Simulation summary

Q: What does DD-r²SCAN give for the Si_Hf-C_O associate in ferroelectric orthorhombic HfO₂ (lowest-energy configuration for each charge state) (remark: the supercell may bias an open shell's anisotropy; not checked against measurements)?
A: The biaxial strain coefficient of the formation energy ((001) plane, tensile strain positive) in charge state +1, Fermi energy at the valence-band maximum is -132 meV/% and the ∂E_form/∂ε for [100] uniaxial loading with free lateral relaxation, tensile strain positive, charge +1, Fermi energy at the VBM is -30 meV/%.

Q: What does r2SCAN give for Al on Ga's site next to N on O's site in InGaZnO4 (space group P2/m) (with its cations ordered, in its lowest form at each charge) (remark: the pair may not be bound; the supercell may bias an open shell's anisotropy; not checked against measurements)?
A: The formation energy sensitivity to equibiaxial tensile strain in the (001) plane for the defect with charge 0, ∂E_form/∂ε is 13 meV/% and the ∂E_form/∂ε for [100] uniaxial loading with free lateral relaxation, tensile strain positive, charge 0 is 8 meV/%.

Q: What does DD-r²SCAN give for the point defect Mn_Al in sapphire (Al₂O₃) (lowest-energy configuration for each charge state) (remark: the supercell may bias an open shell's anisotropy; not checked against measurements)?
A: The formation energy sensitivity to equibiaxial tensile strain in the (001) plane for the defect with charge 0, ∂E_form/∂ε is -115 meV/%, the strain sensitivity of the defect formation energy under [100] uniaxial tensile stress, signed minimum over orientations (q = 0) is -66 meV/% and the dE_f/dε for uniaxial stress ∥ [100] (ε > 0 in tension, q = 0, max. over orientations) is -13 meV/%.

Q: What does r2SCAN give for the Oᵢ-O_N associate in beta-Si₃N₄ (space group No. 176) (lowest-energy configuration for each charge state) (remark: the supercell may bias an open shell's anisotropy; not checked against measurements)?
A: The formation energy sensitivity to equibiaxial tensile strain in the (001) plane for the defect with charge 0, ∂E_form/∂ε is -145 meV/%, the strain sensitivity of the defect formation energy under [100] uniaxial tensile stress, signed minimum over orientations (q = 0) is -58 meV/% and the dE_f/dε for uniaxial stress ∥ [100] (ε > 0 in tension, q = 0, max. over orientations) is -33 meV/%.

Q: What does r2SCAN give for the point defect Pd_Zr in monoclinic ZrO₂ (lowest-energy configuration for each charge state) (remark: the supercell may bias an open shell's anisotropy; not checked against measurements)?
A: The biaxial strain coefficient of the formation energy ((001) plane, tensile strain positive) in charge state -1, Fermi energy at the valence-band maximum is -40 meV/% and the ∂E_form/∂ε for [100] uniaxial loading with free lateral relaxation, tensile strain positive, charge -1, Fermi energy at the VBM is -68 meV/%.

Task: estimate the r2SCAN result for the point defect Au_Hf in HfZrO₄ (space group No. 7) (chemically ordered alloy, most stable configuration at every charge state) (remark: the supercell may bias an open shell's anisotropy; not checked against measurements).
Answer: formation energy sensitivity to equibiaxial tensile strain in the (001) plane for the defect with charge 0, ∂E_form/∂ε 9 meV/% and ∂E_form/∂ε for [100] uniaxial loading with free lateral relaxation, tensile strain positive, charge 0 -19 meV/%

Task: estimate the r2SCAN result for Cr on In's site in bixbyite In2O3 (space group Ia-3) (in its lowest form at each charge) (remark: the supercell may bias an open shell's anisotropy; not checked against measurements).
Answer: lower bound over defect orientations of the formation energy change per unit tensile biaxial strain in the (001) plane, charge +1, Fermi level at VBM 96 meV/%, maximum dE_f/dε over defect orientations for biaxial tensile strain in the (001) plane, q = +1, E_F at the VBM 111 meV/%, rate of change of the formation energy with uniaxial-stress tensile strain along [110], q = +1, Fermi energy at the valence band edge, lowest value over orientations 29 meV/% and maximum strain derivative of the defect formation energy over orientations, uniaxial tension along [110], charge state +1, Fermi level at the VBM 37 meV/%

Task: estimate the HSE06 result for the v_Ga-N_O associate in monoclinic Ga₂O₃ (lowest-energy configuration for each charge state) (remark: the supercell may bias an open shell's anisotropy; not checked against measurements).
Answer: biaxial strain coefficient of the formation energy ((001) plane, tensile strain positive) in charge state +3, Fermi energy at the valence-band maximum 73 meV/% and ∂E_form/∂ε for [100] uniaxial loading with free lateral relaxation, tensile strain positive, charge +3, Fermi energy at the VBM -19 meV/%